Ir2GeSi (P4/mmm) / PBEsol / density 14.44 g/cm³ / mean distance to the nearest neighbour 2.575 Å / lattice constant a 2.884 Å / lattice constant c 6.706 Å / mean distance from the Ir site to its 14 nearest neighbours 2.815 Å